indium monophosphide [F$\bar{4}$3m], periodically ordered alloy containing 1 Ge_In per 8 In lattice sites, neutral In7GeP8 cell of symmetry F-43m, in shear on (111) along [11-2], other stresses relaxed; r2SCAN meta-GGA; volume change (at 21% shear strain) -2.3 %; volume change (at 24.5% shear strain) -3.1 %; volume change (at 28% shear strain) -3.9 %; volume change (at 31.5% shear strain) -4.7 %; volume change (at 35% shear strain) -5.7 %; volume change (at 38.5% shear strain) -6.7 %
tungsten monocarbide [P$\bar{6}$m2], WC-type structure, in uniaxial strain normal to (0001), lateral lattice held; r2SCAN meta-GGA (remark: past the first instability in r2SCAN); volume change (at 15% tensile strain) 15.0 %; volume change (at 18% tensile strain) 18.0 %; volume change (at 21% tensile strain) 21.0 %; volume change (at 24% tensile strain) 24.0 %; volume change (at 27% tensile strain) 27.0 %; volume change (at 30% tensile strain) 30.0 %
dinickel silicide [Pnma], Co2Si-type structure, axes b < a < c, in shear on (010) along [100], other stresses relaxed; r2SCAN meta-GGA; volume change (at 1.4% shear strain) 0.0 %; volume change (at 3.5% shear strain) 0.0 %; volume change (at 7% shear strain) 0.1 %; volume change (at 10.5% shear strain) 0.3 %; volume change (at 11.4% shear strain) 0.3 %; volume change (at 12.2% shear strain) 0.4 %
boron monoarsenide [F$\bar{4}$3m], in biaxial tension in (111), equal strains in the plane, free along its normal; r2SCAN meta-GGA; volume change (at 0.8% biaxial strain) 1.4 %; volume change (at 2% biaxial strain) 3.6 %; volume change (at 4% biaxial strain) 7.4 %; volume change (at 6% biaxial strain) 11.2 %; volume change (at 8% biaxial strain) 15.0 %; volume change (at 10% biaxial strain) 19.0 %
vanadium(III) nitride [Fm$\bar{3}$m], in tension along [111], other stresses relaxed; r2SCAN meta-GGA (remark: in r2SCAN the structure is unstable, or nearly so, even before it's strained); volume change (at 45% tensile strain) 20.5 %; volume change (at 47.5% tensile strain) 21.7 %; volume change (at 50% tensile strain) 23.2 %; volume change (at 52.5% tensile strain) 24.7 %; volume change (at 55% tensile strain) 26.2 %; volume change (at 57.5% tensile strain) 27.6 %
CoAl [Pm-3m], under a constant hydrostatic pressure of 4 GPa, in tension along [111], other stresses relaxed, stress and strain counted from the hydrostatic state; r2SCAN meta-GGA (remark: run without spin, though a magnetic state lies lower at the highest stress); volume change (at 1% tensile strain) 0.6 %; volume change (at 2.5% tensile strain) 1.6 %; volume change (at 5% tensile strain) 3.1 %; volume change (at 7.5% tensile strain) 4.6 %; volume change (at 10% tensile strain) 6.0 %; volume change (at 12.5% tensile strain) 7.4 %
lithium metatantalate [R3c], LiNbO3-type structure, in biaxial tension in (0001), equal strains in the plane, free along its normal; r2SCAN meta-GGA (remark: the structure may change to another form before the highest stress; past the first instability in r2SCAN); volume change (at 10.5% biaxial strain) 18.8 %; volume change (at 11% biaxial strain) 20.0 %; volume change (at 11.5% biaxial strain) 21.3 %; volume change (at 12% biaxial strain) 22.5 %; volume change (at 12.2% biaxial strain) 22.8 %; volume change (at 12.5% biaxial strain) 23.1 %
common salt [Fm$\bar{3}$m], in tension along [100], other stresses relaxed; r2SCAN meta-GGA (remark: past the first instability in r2SCAN); volume change (at 14.4% tensile strain) 10.6 %; volume change (at 15% tensile strain) 11.0 %; volume change (at 15.6% tensile strain) 11.5 %; volume change (at 16.2% tensile strain) 12.0 %; volume change (at 17.5% tensile strain) 12.9 %; volume change (at 20% tensile strain) 15.0 %
wolfram [Im$\bar{3}$m], periodically ordered alloy containing 1 P_W per 16 W lattice sites, neutral W15P cell of symmetry Pm-3m, in tension along [100], other stresses relaxed; r2SCAN meta-GGA; volume change (at 1% tensile strain) 0.4 %; volume change (at 2.5% tensile strain) 1.0 %; volume change (at 5% tensile strain) 1.8 %; volume change (at 7.5% tensile strain) 2.6 %; volume change (at 10% tensile strain) 3.4 %; volume change (at 12.5% tensile strain) 3.9 %
Al3Sc [Pm-3m], L12 structure, under a constant hydrostatic tension of 2 GPa, in shear on (111) along [11-2], other stresses relaxed, stress and strain counted from the hydrostatic state; r2SCAN meta-GGA; volume change (at 1.4% shear strain) 0.0 %; volume change (at 3.5% shear strain) 0.1 %; volume change (at 7% shear strain) 0.3 %; volume change (at 10.5% shear strain) 0.8 %; volume change (at 12.2% shear strain) 1.1 %; volume change (at 14% shear strain) 1.5 %
molybdenum hemicarbide [Pbcn], ζ-Fe2N-type structure, axes a < c < b, in tension along [001], other stresses relaxed; r2SCAN meta-GGA; volume change (at 1% tensile strain) 0.4 %; volume change (at 2.5% tensile strain) 1.1 %; volume change (at 5% tensile strain) 2.2 %; volume change (at 7.5% tensile strain) 3.4 %; volume change (at 10% tensile strain) 4.5 %; volume change (at 12.5% tensile strain) 5.5 %
SnCu$_3$ [Pmmn], D0a structure, axes b < c < a, in shear on (010) along [001], other stresses relaxed; r2SCAN meta-GGA; volume change (at 13.1% shear strain) 0.5 %; volume change (at 14% shear strain) 0.5 %
zirconium disilicide [Cmcm], C49 structure, axes c < a < b, in tension along [100], other stresses relaxed; r2SCAN meta-GGA (remark: past the first instability in r2SCAN); volume change (at 10% tensile strain) 4.8 %; volume change (at 12.5% tensile strain) 5.9 %; volume change (at 15% tensile strain) 7.0 %; volume change (at 17.5% tensile strain) 7.9 %; volume change (at 20% tensile strain) 8.7 %; volume change (at 22.5% tensile strain) 9.3 %
RuSi [Pm-3m], in shear on (110) along [1-10], other stresses relaxed; r2SCAN meta-GGA; volume change (at 1.4% shear strain) 0.0 %; volume change (at 3.5% shear strain) 0.1 %; volume change (at 7% shear strain) 0.3 %; volume change (at 10.5% shear strain) 0.6 %
palladium monosilicide [Pnma], MnP-type structure, axes b < a < c, in tension along [010], other stresses relaxed; r2SCAN meta-GGA; volume change (at 1% tensile strain) 0.2 %; volume change (at 2.5% tensile strain) 0.6 %; volume change (at 5% tensile strain) 1.3 %; volume change (at 7.5% tensile strain) 1.9 %; volume change (at 10% tensile strain) 2.5 %; volume change (at 12.5% tensile strain) 3.1 %
zirconium(IV) carbide [Fm$\bar{3}$m], in shear on (001) along [110], other stresses relaxed; r2SCAN meta-GGA; volume change (at 21% shear strain) 0.0 %; volume change (at 24.5% shear strain) 0.2 %; volume change (at 28% shear strain) 0.6 %; volume change (at 31.5% shear strain) 1.1 %
zinc monoxide [P6$_3$mc], wurtzite structure, in biaxial tension in (10-10), equal strains in the plane, free along its normal; r2SCAN meta-GGA (remark: past the first instability in r2SCAN); volume change (at 14% biaxial strain) 11.9 %; volume change (at 15% biaxial strain) 12.5 %; volume change (at 16% biaxial strain) 15.5 %
tantalum trialuminide [I4/mmm], D022 structure, in hydrostatic tension; r2SCAN meta-GGA; volume change (at 12% mean linear strain) 40.5 %; volume change (at 14% mean linear strain) 48.1 %; volume change (at 16% mean linear strain) 56.1 %; volume change (at 18% mean linear strain) 64.3 %; volume change (at 20% mean linear strain) 72.7 %
niobium trialuminide [I4/mmm], D022 structure, under a constant hydrostatic pressure of 4 GPa, in tension along [100], other stresses relaxed, stress and strain counted from the hydrostatic state; r2SCAN meta-GGA; volume change (at 1% tensile strain) 0.5 %; volume change (at 2.5% tensile strain) 1.3 %; volume change (at 5% tensile strain) 2.8 %; volume change (at 7.5% tensile strain) 4.3 %; volume change (at 10% tensile strain) 5.8 %; volume change (at 12.5% tensile strain) 7.2 %
nickel monoaluminide [Pm$\bar{3}$m], in uniaxial strain normal to (110), lateral lattice held; r2SCAN meta-GGA; volume change (at 1.2% tensile strain) 1.2 %; volume change (at 3% tensile strain) 3.0 %; volume change (at 6% tensile strain) 6.0 %; volume change (at 9% tensile strain) 9.0 %
NiSi [Pnma], MnP-type structure, axes b < a < c, in hydrostatic tension; r2SCAN meta-GGA; volume change (at 0.8% mean linear strain) 2.4 %; volume change (at 2% mean linear strain) 6.1 %; volume change (at 4% mean linear strain) 12.5 %; volume change (at 6% mean linear strain) 19.1 %
trinickel aluminide [Pm$\bar{3}$m], L12 structure, in shear on (111) along [1-10], other stresses relaxed; GGA-PBEsol; volume change (at 17.5% shear strain) 0.3 %; volume change (at 19.2% shear strain) 0.4 %; volume change (at 21% shear strain) 0.4 %
Si [Fd-3m], ordered alloy with N on 1 of 16 Si sites, neutral Si15N cell of symmetry R3m, in tension along [111], other stresses relaxed; r2SCAN meta-GGA (remark: run without spin, though a magnetic state lies lower at the highest stress; the cell distorts with no load, and only one orientation of that was followed); volume change (at 1% tensile strain) 0.7 %; volume change (at 2.5% tensile strain) 1.8 %; volume change (at 5% tensile strain) 3.6 %; volume change (at 7.5% tensile strain) 5.5 %; volume change (at 10% tensile strain) 7.5 %; volume change (at 12.5% tensile strain) 9.6 %
platinum dialuminide [Fm$\bar{3}$m], fluorite-type structure, in tension along [211], other stresses relaxed; r2SCAN meta-GGA; volume change (at 1% tensile strain) 0.3 %; volume change (at 2.5% tensile strain) 0.7 %; volume change (at 5% tensile strain) 1.4 %; volume change (at 6.2% tensile strain) 1.6 %